[DFT (PBE)] Ni2GeSi (Pmc21): lattice constant a = 3.453 Å, lattice constant b = 5.728 Å, lattice constant c = 5.247 Å, density = 6.979 g/cm³, mean distance to the nearest neighbour = 2.316 Å, shortest distance between two atoms = 2.289 Å